Simulation summary

Compound	Case	Functional	Remark	Result
a 6-atom Mo cluster on hydroxylated α-Al2O3(0001), with 15.3 bridging OH per nm²	lowest form found, unreacted with the surface	GGA-PBEsol	the same calculation in r2SCAN+rVV10 missed its lab check; rests on an intact structure that is metastable against reacting with the surface	energy gain per atom on clustering of isolated adatoms (positive if clustering is favorable) 3.79 eV; binding energy of one atom to the rest of the adsorbed cluster, relative to an isolated adatom (positive if bound) 5.01 eV; ΔE per atom relative to bulk metal 2.90 eV; binding energy per atom relative to free atoms (positive = bound) 4.22 eV; ΔE of fission into supported clusters of size 4 and 2 5.17 eV; ΔE of fission into supported clusters of size 3 and 3 6.16 eV
Ag_4 cluster on 1L-WSe₂	minimum-energy configuration found, non-reacted with the surface	rev-vdW-DF2	the same calculation in r2SCAN+rVV10 missed its lab check; a cluster changed between flat and heaped in this method; the flat form may be barely stable, or a saddle	energy gain per atom on clustering of isolated adatoms (positive if clustering is favorable) 0.88 eV; binding energy of one atom to the rest of the adsorbed cluster, relative to an isolated adatom (positive if bound) 1.39 eV; ΔE per atom relative to bulk metal 1.30 eV; binding energy per atom relative to free atoms (positive = bound) 1.47 eV; ΔE of fission into supported clusters of size 2 and 2 1.09 eV
6-atom aluminum nucleus on the clean InP(110) surface	minimum-energy configuration found, non-reacted with the surface	rev-vdW-DF2	the same calculation in r2SCAN+rVV10 missed its lab check; may include a change of the surface itself; rests on an intact structure that is metastable against reacting with the surface; the flat form isn't level	energy gain per atom on clustering of isolated adatoms (positive if clustering is favorable) 0.44 eV; binding energy of one atom to the rest of the adsorbed cluster, relative to an isolated adatom (positive if bound) 0.57 eV; ΔE per atom relative to bulk metal 0.46 eV; binding energy per atom relative to free atoms (positive = bound) 2.88 eV; ΔE of fission into supported clusters of size 4 and 2 0.88 eV; ΔE of fission into supported clusters of size 3 and 3 0.77 eV
3-atom nickel nucleus on the clean TiN(100) surface	minimum-energy configuration found, non-reacted with the surface	r²SCAN+rVV10	this method missed its lab check	energy gain per atom on clustering of isolated adatoms (positive if clustering is favorable) 0.71 eV; binding energy of one atom to the rest of the adsorbed cluster, relative to an isolated adatom (positive if bound) 0.97 eV; ΔE per atom relative to bulk metal 1.48 eV; binding energy per atom relative to free atoms (positive = bound) 3.37 eV
Ru_n (n = 3) on an α-cristobalite SiO₂(101) slab carrying 4.9 surface Si-CH₃ units per nm²	minimum-energy configuration found, non-reacted with the surface	GGA-PBEsol	the same calculation in r2SCAN+rVV10 missed its lab check; rests on an intact structure that is metastable against reacting with the surface	energy gain per atom on clustering of isolated adatoms (positive if clustering is favorable) 1.76 eV; ΔE per atom relative to bulk metal 4.43 eV; binding energy per atom relative to free atoms (positive = bound) 3.34 eV
a 3-atom Mg cluster on Si(111), with one H on each top Si atom	lowest form found, unreacted with the surface	r²SCAN+rVV10	this method missed its lab check	energy gain per atom on clustering of isolated adatoms (positive if clustering is favorable) 0.28 eV; binding energy of one atom to the rest of the adsorbed cluster, relative to an isolated adatom (positive if bound) 0.64 eV; ΔE per atom relative to bulk metal 1.43 eV; binding energy per atom relative to free atoms (positive = bound) 0.39 eV
In_5 cluster on 1L-MoS₂	minimum-energy configuration found, non-reacted with the surface	GGA-PBEsol	the same calculation in r2SCAN+rVV10 missed its lab check; a larger cell may hold a lower, longer shape	energy gain per atom on clustering of isolated adatoms (positive if clustering is favorable) 0.56 eV; binding energy of one atom to the rest of the adsorbed cluster, relative to an isolated adatom (positive if bound) 0.62 eV; binding energy per atom relative to free atoms (positive = bound) 1.85 eV; ΔE of fission into supported clusters of size 3 and 2 1.48 eV
Rh3/Cu(100)	minimum-energy configuration found, non-reacted with the surface	r²SCAN+rVV10	this method missed its lab check	energy gain per atom on clustering of isolated adatoms (positive if clustering is favorable) 0.53 eV; binding energy of one atom to the rest of the adsorbed cluster, relative to an isolated adatom (positive if bound) 0.88 eV; ΔE per atom relative to bulk metal 1.17 eV; binding energy per atom relative to free atoms (positive = bound) 4.62 eV
m-HfO₂(1̄11)-supported Ag_5 cluster (bare support)	minimum-energy configuration found, non-reacted with the surface	GGA-PBEsol	the same calculation in r2SCAN+rVV10 missed its lab check	energy gain per atom on clustering of isolated adatoms (positive if clustering is favorable) 1.12 eV; binding energy of one atom to the rest of the adsorbed cluster, relative to an isolated adatom (positive if bound) 1.16 eV; ΔE per atom relative to bulk metal 1.20 eV; binding energy per atom relative to free atoms (positive = bound) 1.89 eV; ΔE of fission into supported clusters of size 3 and 2 0.96 eV
6-atom In cluster on the bare (001) surface of tetragonal, β-Mo₂N-type W₂N	minimum-energy configuration found, non-reacted with the surface	r²SCAN+rVV10	this method missed its lab check; a larger cell may hold a lower, longer shape; the program warned about an electronic state; the slab's magnetism may be an artefact; the surface is metastable, as it has a lower form	energy gain per atom on clustering of isolated adatoms (positive if clustering is favorable) -0.04 eV; binding energy of one atom to the rest of the adsorbed cluster, relative to an isolated adatom (positive if bound) -0.35 eV; binding energy per atom relative to free atoms (positive = bound) 3.47 eV; ΔE of fission into supported clusters of size 4 and 2 -0.09 eV; ΔE of fission into supported clusters of size 3 and 3 -0.31 eV
a 5-atom Ir cluster on bare GaN(10-10)	lowest form found, unreacted with the surface	GGA-PBEsol	the same calculation in r2SCAN+rVV10 missed its lab check; a larger cell may hold a lower, longer shape	energy gain per atom on clustering of isolated adatoms (positive if clustering is favorable) 1.86 eV; binding energy of one atom to the rest of the adsorbed cluster, relative to an isolated adatom (positive if bound) 2.60 eV; ΔE per atom relative to bulk metal 2.31 eV; binding energy per atom relative to free atoms (positive = bound) 6.07 eV; ΔE of fission into supported clusters of size 3 and 2 2.13 eV
Rh4/Mo(110)	minimum-energy configuration found, non-reacted with the surface	r²SCAN+rVV10	this method missed its lab check	energy gain per atom on clustering of isolated adatoms (positive if clustering is favorable) 0.14 eV; binding energy of one atom to the rest of the adsorbed cluster, relative to an isolated adatom (positive if bound) 0.28 eV; ΔE per atom relative to bulk metal -0.35 eV; binding energy per atom relative to free atoms (positive = bound) 6.13 eV; ΔE of fission into supported clusters of size 2 and 2 0.45 eV
Ru3 adsorbed on single-layer 1T-HfS₂	minimum-energy configuration found, non-reacted with the surface	r²SCAN+rVV10	this method missed its lab check; a much lower form may have been missed; rests on an intact structure that is metastable against reacting with the surface	energy gain per atom on clustering of isolated adatoms (positive if clustering is favorable) 0.14 eV; binding energy of one atom to the rest of the adsorbed cluster, relative to an isolated adatom (positive if bound) 1.30 eV; ΔE per atom relative to bulk metal 2.00 eV; binding energy per atom relative to free atoms (positive = bound) 4.67 eV
a 6-atom Bi cluster on bare cubic TaN(100), distorted	lowest form found, unreacted with the surface	r²SCAN+rVV10	this method missed its lab check; a larger cell may hold a lower, longer shape; the slab's magnetism may be an artefact; a soft, vacancy-free slab, unlike the real crystal	energy gain per atom on clustering of isolated adatoms (positive if clustering is favorable) 0.38 eV; binding energy of one atom to the rest of the adsorbed cluster, relative to an isolated adatom (positive if bound) 0.58 eV; binding energy per atom relative to free atoms (positive = bound) 3.07 eV; ΔE of fission into supported clusters of size 4 and 2 0.13 eV; ΔE of fission into supported clusters of size 3 and 3 0.10 eV
2-atom Ru cluster on clean beta-phase Si₃N₄(0001)	minimum-energy configuration found, non-reacted with the surface	rev-vdW-DF2	the same calculation in r2SCAN+rVV10 missed its lab check; the surface is metastable, as it has a lower form	energy gain per atom on clustering of isolated adatoms (positive if clustering is favorable) 0.30 eV; binding energy of one atom to the rest of the adsorbed cluster, relative to an isolated adatom (positive if bound) 0.60 eV; ΔE per atom relative to bulk metal 1.29 eV; binding energy per atom relative to free atoms (positive = bound) 5.87 eV
Pt4/Ru(0001)	minimum-energy configuration found, non-reacted with the surface	r²SCAN+rVV10	this method missed its lab check; a larger cell may hold a lower, longer shape	energy gain per atom on clustering of isolated adatoms (positive if clustering is favorable) 0.28 eV; binding energy of one atom to the rest of the adsorbed cluster, relative to an isolated adatom (positive if bound) 0.26 eV; ΔE per atom relative to bulk metal 0.25 eV; binding energy per atom relative to free atoms (positive = bound) 5.86 eV; ΔE of fission into supported clusters of size 2 and 2 0.62 eV